Computed values

According to r2SCAN+U+rVV10, the potassium cadmium cobalt chloride KCdCo₂Cl₈ (P1̄, no. 2) has a number of electrons in occupied 3p states per K atom of 6.0, a centre of gravity of the occupied K 3p states with respect to the top of the valence band of -12.07 eV, a number of electrons in occupied 4d states per Cd atom of 10, a centre of gravity of the occupied Cd 4d states with respect to the top of the valence band of -6.99 eV, a number of electrons in occupied 3d states per Co atom of 7.1 and a centre of gravity of the occupied Co 3d states with respect to the top of the valence band of -3.46 eV.